Simulation summary

initially bare tetragonal SrTiO3(001), SrO-ended, after replacing 0.8 O per nm² by 2 Cl each, 1.21 nm² cell by r2SCAN+rVV10 -> pre-modification mean Bader charge of surface Sr that becomes bonded to 1 added Cl 1.61 e, mean net atomic charge (Bader) after modification, surface Sr with 1 added Cl neighbours 1.62 e, average backbond length to O before the modification for surface Sr bound to 1 of the added Cl (intact backbonds only) 2.664 angstrom, average backbond length to O after the modification for surface Sr bound to 1 of the added Cl (intact backbonds only) 2.684 angstrom
Ge segregant at the Ti-terminated Rh(111)/TiN(111) coincidence interface, solute coverage 1 atom per 1.00 nm², 16:13 coincidence cell, 13.9° rotation, TiN strained -0.4% and -0.4% by RPBE (remark: the same calculation in r2SCAN missed its lab check; an idealized interface, with no sites tried inside the TiN; the conductor would break within itself first) -> free-surface minus interface segregation energy per solute atom (Rice-Wang, negative = embrittling), with the solute on the TiN fracture surface -0.04 eV